With r²SCAN+U, we obtain for NiAuO₂ (R-3m, rhombohedral) a quadrupole coupling size (Au) of 361 MHz and a highest NQR line (Au) of 181 MHz.
Calculations on FrAgAu₂S₂ (C2/m, monoclinic) with r²SCAN+rVV10 yield a quadrupole coupling size (Au) of 667 MHz and a highest NQR line (Au) of 334 MHz.
With r²SCAN, we obtain for Y2Fe3Ir (P63/mmc) a quadrupole coupling size (Ir) of 361 MHz and a highest NQR line (Ir) of 181 MHz.
Calculations on LaAuGa (Pnma) with r²SCAN yield a quadrupole coupling size (Au) of 313 MHz and a highest NQR line (Au) of 158 MHz.
With r²SCAN+rVV10, we obtain for Y₄SbAs₂ (Cmcm, orthorhombic) a quadrupole coupling size (As) of 15.5 MHz and a highest NQR line (As) of 7.94 MHz.
Calculations on TiIrAl (P6₃/mmc, hexagonal) with r²SCAN yield a quadrupole coupling size (Ir) of 484 MHz and a highest NQR line (Ir) of 242 MHz.
With r²SCAN, we obtain for CaIrSi₂ (Cmcm, orthorhombic) a quadrupole coupling size (Ir) of 339 MHz and a highest NQR line (Ir) of 182 MHz.
Calculations on SrIrSbO₆ (P-31c, trigonal) with r²SCAN yield a quadrupole coupling size (Ir) of 610 MHz and a highest NQR line (Ir) of 305 MHz.